DFT results

| Crystal | Symmetry | Method | Result |
|---|---|---|---|
| CuSr2 | No. 139 | HSE06 | bulk modulus B 18 GPa |
| Al3Pd4La | No. 166 | HISS | theoretical bandgap 0.0 eV |